Formula  Functional  Remark  Result
the reaction CHC(O)NC* → CNCO* + CH* on Ru(10-15)  harmonic transition-state theory on RPBE//rev-vdW-DF2  -  base-10 logarithm of the forward reaction rate constant in s⁻¹ at 200 °C 6.1; base-10 logarithm of the forward reaction rate constant in s⁻¹ at 300 °C 7.3; base-10 logarithm of the forward reaction rate constant in s⁻¹ at 400 °C 8.2; log10 k_b (s⁻¹ per site, unit coverages) at 300 °C -0.6
bimolecular surface reaction of Zn(C2H5) and MoO2Br2 adsorbates to Zn(C2H5)Br and MoO2Br adsorbates on the (110) face of molybdenum  harmonic transition-state theory on r²SCAN+rVV10//rev-vdW-DF2  the same calculation in rev-vdW-DF2 missed its lab check on barriers; only an estimate, as no saddle converged; a reactant or product has no intact minimum  log10(k_f/s⁻¹) at 200 °C, per site at unit coverages -2.0; log10(k_f/s⁻¹) at 300 °C, per site at unit coverages 0.4; log10(k_f/s⁻¹) at 400 °C, per site at unit coverages 2.1